Computed values

Q: What does HISS give for a vacancy of Si in ZrSiO4 [I41/amd] (net spin 1 μB at charge -1 and 0 μB at charge -2, in a metastable form at charge -2) (remark: one charge is never the lowest (negative U); this method missed its lab check)?
A: The transition level above valence band (-1/-2) is 4.48 eV and the transition level below conduction band (-1/-2) is 2.93 eV.